Simulation summary

| compound | symmetry | system | theory | result |
|---|---|---|---|---|
| Ge4Si3 | Cm | Al substituting for Ge (site 6 of 8), 1 in 24 | SevenNet-l3i5 (machine-learned potential) | energy of substitution 0.10 eV |
| Ba6ZrO8 | Fm-3m | - | evGW0@PBEsol | calculated E_gap 4.18 eV |
| Ga₂In₄P₃Sb₃ | P1, triclinic | Al substituting for In (Al_In) (site 2 of 2), 1/8 substitution | MACE-MPA-0+D3(BJ) (machine-learned potential) | energy of substitution -0.31 eV |
| PdCoLaP₂ | P4/nmm, tetragonal | - | TM | density of states within about 0.2 eV of the Fermi energy 0.414 states/eV per atom |
| K2AuP | Cmcm | Bi substituting for P, 1 in 8 | HSE06 | calculated largest eigenvalue gap in the neighborhood of the Fermi level 1.514 eV; calculated HOMO-LUMO gap 1.514 eV |
| SnBa₂Te₃ (112̄0) surface | P3̄m1, trigonal | 7.1 Å thin film | PBEsol | E_vac − E_VBM 3.60 eV |
| InAgAu₂ | I4̄m2, tetragonal | - | PBEsol | elastic tensor component C13 111.2 GPa; elastic tensor component C33 150.0 GPa; elastic tensor component C44 33.86 GPa; Hill-averaged Poisson ratio 0.403; polycrystalline P-wave velocity 3.374 km s⁻¹; polycrystalline shear wave velocity 1.359 km s⁻¹ |
| Pb2TiSnO6 | P4/mmm | - | HSE06 | bulk modulus K 184 GPa |
| RbGeF2Cl | P21/m | (010) surface, 15.0 Å film | r2SCAN | E_vac − E_VBM 6.13 eV |
| Zn₄Ni₂Ir | I4/mmm, tetragonal | - | BEEF-vdW | density of states within about 0.4 eV of the Fermi energy 0.390 states/eV per atom |
| Pt₃Pd₉Hf₂Sc₂ | I4/mmm, tetragonal | - | r2SCAN | density of states within about 0.4 eV of the Fermi energy 0.460 states/eV per atom; enthalpy of mixing ΔH_mix from the P4/mmm end members ScHfPt₆ and ScHfPd₆ -10.06 meV per atom |
| Mo₂Nb₂TaSi₁₀ (001) surface | Fmmm, orthorhombic | 11.4 Å thin film | PBEsol | electron work function 3.88 eV |